Task: estimate the rev-vdW-DF2 result for a substitutional Al impurity at a lattice site 4.6 Å beneath the (110) surface of Ta (remark: this method missed its lab check on pure metals).
Answer: substitution energy (Al taken from solid Al, Ta returned to solid Ta) -0.32 eV

Q: What does r2SCAN+rVV10 give for the etch step (*O)3GeF + HF(g) + H2O(g) → (*O)2GeF2 + *OH + H2O(g) (HF breaking the Ge-O back bond, with H2O as the proton's relay; Ge in place of the reacting Si atom) on α-cristobalite SiO2(101) with 4.9 single silanols per nm² (1.63 nm² cell) (remark: the saddle covers only a later part of the step)?
A: The Ge-F distance at the transition state (a bond that the reaction forms) is 1.74 Å, the O-H distance at the transition state (a bond that the reaction forms, shorter of two) is 0.96 Å, the O-H distance at the transition state (a bond that the reaction forms, longer of two) is 1.00 Å, the F-H distance at the transition state (a bond that the reaction breaks) is 2.02 Å, the O-H distance at the transition state (a bond that the reaction breaks) is 1.74 Å and the Ge-O distance at the transition state (a bond that the reaction breaks) is 2.19 Å.

Task: estimate the RPBE//rev-vdW-DF2 result for the reaction RhCl(CO)* → RhCl* + CO* on Rh(111) precovered with 6.0 N per nm² (1.01 nm² cell) (remark: this method puts whole depositions too far uphill; the layer has a lower arrangement that the search missed).
Answer: reaction energy (each species adsorbed separately) 0.13 eV

Task: estimate the HSE06 on r2SCAN geometries result for a Zn atom (bonded to 4 O; 3.75 Å from the defect) at an O vacancy holding one H (charge +1; as H on metal; the missing O was bonded to 1 In, 1 Ga and 1 Zn; nearest metals In at 1.9 Å, Ga at 2.3 Å, Zn at 2.4 Å, In at 2.8 Å and In at 3.4 Å) in amorphous InGaZnO4 (remark: such values missed their lab check; a learned potential made the glass).
Answer: quadrupole coupling C_Q of ⁶⁷Zn 18.9 MHz

Q: What does DD-PBE0 give for fluorine substituting for oxygen in amorphous indium gallium oxide with In:Ga = 1:5 (in place of an O atom that was bonded to four Ga atoms at 1.89, 1.93, 2.06 and 2.28 Å) (remark: a learned potential made the glass; not checked against measurements; one site in one model; includes a lasting rearrangement of the glass)?
A: The transition level below conduction band (+1/-1) is -0.39 eV.

Task: estimate the HSE06-D3(BJ)//r2SCAN+rVV10 result for an inhibitor layer of isopropanol (bound by iPrOH + OH* → C3H7O* + H2O) on a-Al2O3 with an OH site density of 7.2 sites/nm² (supercell area of 1.11 nm²) (remark: r2SCAN+rVV10 missed its lab check on layers' densities and losses; one patch of a glass that a learned potential made; the slab has a lower form).
Answer: saturation coverage (until sites run out or further molecules gain over 0.6 eV less than the first) 3.6 molecules per nm²

Task: estimate the r2SCAN on HSE06 geometries result for a N-for-O substitution (N_O) in argutite (GeO2) (charge 0, spin 1/2, about C2v symmetry, nucleus: N with 3 Ge at 1.91 to 1.93 Å, part of the defect and with the most spin) (remark: in a test radical the isotropic part was over 25% off the all-electron value).
Answer: isotropic ¹⁴N hyperfine coupling a 61.0 MHz and axial ¹⁴N hyperfine coupling b (A∥ = a + 2b) 42.0 MHz

Q: What does HISS give for Na on Hf's site in monoclinic HfO2 (P21/c) (net spin 1 μB at charge 0 and 0 μB at charge -1, in a metastable form at charge 0)?
A: The mass-weighted displacement ΔQ between the charge states (0/-1) is 3.34 amu^½ Å and the largest displacement of an atom between the charge states (0/-1) is 0.17 Å.

Task: estimate the r2SCAN meta-GGA result for an O atom (bonded to 1 In, 1 Ga and 2 Zn; 3.83 Å from the defect) at interstitial H (charge +1; as a hydroxyl; nearest metals Ga at 2.3 Å, Zn at 2.4 Å, Ga at 2.7 Å, Zn at 2.9 Å and Ga at 3.6 Å) in amorphous oxide with a metal composition of In:Ga:Zn = 1:1:2 (remark: such values missed their lab check; a learned potential made the glass; the sign means little, as η is near 1).
Answer: quadrupole coupling C_Q of ¹⁷O -1.79 MHz and field-gradient asymmetry η 0.92

Q: What does harmonic transition-state theory on rev-vdW-DF2 give for scission of IrCl(CO)3* into Ir(CO)3* and Cl* on the (011) face of IrSi terminated by Si (axes b < a < c) (remark: this method missed its lab check on barriers; it probably has a faster way to split)?
A: The log10 of the forward rate constant in s⁻¹ (200 °C) is 8.2, the log10 of the forward rate constant in s⁻¹ (300 °C) is 8.8, the log10 of the forward rate constant in s⁻¹ (400 °C) is 9.1, the log10 of the backward rate constant in s⁻¹ (300 °C, per site at unit coverages) is 1.9 and the log10 of the reaction probability per collision from the gas (300 °C) is 0.0.

Task: estimate the LAK on r2SCAN geometries result for F-43m InP with [O_P] = 1.2×10²¹ cm⁻³ (6.25% of P sites) (periodically arranged neutral impurities, cell dimensions from r2SCAN+rVV10 for the undoped crystal, no spin-orbit interaction) (remark: not checked against measurements; its carriers are neither clearly free nor bound; the conduction band edge is ill-defined).
Answer: shift on doping of the lowest level into which the conduction band edge splits -1.096 eV, spectral weight of the lowest level into which the conduction band edge splits 56 %, shift on doping of the second-lowest level into which the conduction band edge splits 0.743 eV, spectral weight of the second-lowest level into which the conduction band edge splits 31 %, shift on doping of the third-lowest level into which the conduction band edge splits 1.322 eV and spectral weight of the third-lowest level into which the conduction band edge splits 9 %

Task: estimate the B2GP-PLYP-D3(BJ)//ωB97X-D3(BJ) result for the gas-phase ion-pair formation e⁻ + Ir(EtCp) → Ir⁻ + EtCp⁺ + e⁻ (remark: not checked against measurements; a ground state's spin is unsure).
Answer: thermochemical threshold energy at 0 K 9.45 eV

Task: estimate the r2SCAN+rVV10 result for rock salt Al0.75Sc0.25N with O on 6.25% of the anion sites and compensating vacancies on 2.08% of the cation sites (stress-free, one quasi-random Al35Sc12N45O3 cell).
Answer: effective coordination number of Al 5.9, mean bond length of Al 2.050 Å, effective coordination number of Sc 5.9, mean bond length of Sc 2.144 Å, effective coordination number of N 5.8 and mean bond length of N 2.069 Å

Task: estimate the r2SCAN on rescaled RPBE geometries result for the H interstitial (H_i) in Co (Fm-3m, cubic) (ferromagnetic, energetically preferred site, H with 6 Co neighbors, H referenced to gas-phase H2) (remark: this functional tends to overestimate metals' moments).
Answer: solution energy (without zero-point energy) 0.39 eV and solution energy (with zero-point energy from RPBE) 0.41 eV

Q: What does r2SCAN meta-GGA give for S trapped at a vacancy in Mo (Im-3m, cubic) (S neighboring 13 Mo, incl. vacancy formation, μ_S from H2S with H2 as product) (remark: not checked against measurements)?
A: The solution energy (without zero-point energy) is 1.61 eV and the solution energy (with zero-point energy) is 1.50 eV.

Q: What does transition-state theory on rev-vdW-DF2//r2SCAN+rVV10 give for tetrakis(dimethylamido)hafnium adsorbed on a full inhibitor layer of butyl(dimethylamino)dimethylsilane (bound by SiMe2(nBu)(NMe2) → SiC8H20N* + ½ H2; 1.3 per nm²), less one molecule per cell, on clean (111) facet of Cu (supercell area of 1.48 nm²) (remark: not checked against measurements; with estimated vibrations)?
A: The log10 of the rate constant of molecular desorption in s⁻¹ (150 °C) is 10.9.